Simulation summary

Crystal & Space group & Case & Theory & Remark & Result \\
\hline
MgMo2Si2 & P4/mbm & - & HLE17 & - & average DOS within approximately ±0.4 eV of the Fermi level 0.229 states/eV per atom \\
Fe4InTa & F-43m & neutral In on the Fe site, 24-site supercell & MS-B86bl & - & average DOS within approximately ±0.4 eV of the Fermi level 0.646 states/eV per atom; spin polarisation near the Fermi level -10.39 %; total spin moment ms of the cell 25.87 Bohr magnetons; maximum site-projected spin moment 2.003 Bohr magnetons \\
HfNbO8Ti2 & Pmm2 & P-for-O substitution (site 8 of 8), substituted fraction x = 1/16 & DFT (LDA) & - & average DOS within approximately ±0.4 eV of the Fermi level 0.272 states/eV per atom \\
CaIn2Pd4Sn & R-3m & neutral In on the Pd site (14-fold site), 32-site supercell & r²SCAN+SOC & - & average DOS within approximately ±0.4 eV of the Fermi level 0.345 states/eV per atom \\
MoS8TiW2 & Pmm2 & neutral S vacancy (next to 1 Mo and 2 W), 24-site supercell & GFN1-xTB (tight binding) & doubtful: it relaxed to a cell whose proportions differ from the given one's by over 8% & average DOS within approximately ±0.4 eV of the Fermi level 0.416 states/eV per atom \\
RuPt2Ni2Al5 & P4mm & Sn substituting for Al (site 2 of 5), 4% Sn & HISS & - & average DOS within approximately ±0.4 eV of the Fermi level 0.233 states/eV per atom \\
Hf3Zr3GaBi2 & P-62m & neutral Zr vacancy, 27-atom cell & r²SCAN+rVV10 & - & average DOS within approximately ±0.4 eV of the Fermi level 0.537 states/eV per atom \\
Hf4N5Sc & C2/m & P-for-N substitution (site 1 of 3), substituted fraction x = 1/15 & DFT-r2SCAN & - & average DOS within approximately ±0.4 eV of the Fermi level 0.272 states/eV per atom \\
Al5IrRh4 & P4/mmm & neutral H at an interstitial site, 40-site supercell & r²SCAN+SOC & - & average DOS within approximately ±0.4 eV of the Fermi level 0.328 states/eV per atom \\
LaMg4Zn8 & C2/m & Mn-for-Mg substitution, substituted fraction x = 1/8 & DFT-r2SCAN & - & average DOS within approximately ±0.4 eV of the Fermi level 0.306 states/eV per atom; spin polarisation near the Fermi level -9.91 %; total spin moment ms of the cell 4.087 Bohr magnetons; maximum site-projected spin moment 4.181 Bohr magnetons \\
AlSc3Zn8 & R3m & Si-for-Al substitution, substituted fraction x = 1/4 & SG4 & - & average DOS within approximately ±0.4 eV of the Fermi level 0.611 states/eV per atom \\
Ni2In3 & P-3m1 & - & DFT-HSE06 & - & average DOS within approximately ±0.4 eV of the Fermi level 0.270 states/eV per atom \\